Simulation summary

According to LAK, an ultrathin sheet of GeBiSbTe4 (R3m, #160) (2L) (remark: doubtful) has a CBM depth below vacuum of 4.9 eV.
At the PBE level, the (11-20) surface of Al4PBi2Sb (P3m1, #156) (8.7-Å-thick slab) shows a CBM depth below vacuum of 3.7 eV.
According to r2SCAN+D4, an ultrathin sheet of BiSbSeTe2 (R3m, #160) (3L) (remark: doubtful) has a CBM depth below vacuum of 4.3 eV.
At the HSE06@PBE level, a sheet of TlGeF3 (P21/m) (1 layer) shows a CBM depth below vacuum of 1.6 eV.
At the PBEsol level, the (100) surface of sodium metatantalate (Cmcm, #63) (3.6-Å-thick slab) shows a CBM depth below vacuum of 3.5 eV.
According to LDA, a sheet of Hf3ZrS8 (P-3m1) (2 layers) has a CBM depth below vacuum of 5.6 eV.
According to LAK, a thin (11-20)-oriented layer of CdHgS2 (t_film ≈ 8 Å, surface ∥ parent {110}_cubic, outermost S → Te) has a CBM depth below vacuum of 3.9 eV.
At the PBE level, the (010) surface of Na2CdCl4 (Pbam, #55) (17.7-Å-thick slab) shows a CBM depth below vacuum of 3.3 eV.
At the PBE+D3(BJ) level, the (11-20) surface of copper indium oxide (P3m1, #156) (3.5-Å-thick slab) shows a CBM depth below vacuum of 4.0 eV.
According to HSE06@PBE, the (010) surface of Ge5STe4 (Cm) (8.2 Å film) has a CBM depth below vacuum of 3.8 eV.
According to r2SCAN+rVV10, an ultrathin sheet of rhombohedral diantimony triselenide (1-layer slab) has a CBM depth below vacuum of 4.8 eV. In experiments on Sb2Se3 (Pnma), the electron affinity is 4.15 eV.
At the LDA level, the (001) surface of titanium(IV) oxide(B) (C2/m, #12) (6.3-Å-thick slab) shows a CBM depth below vacuum of 4.8 eV. When TiO2 (phase not stated) is measured, the electron affinity is 3.9 eV.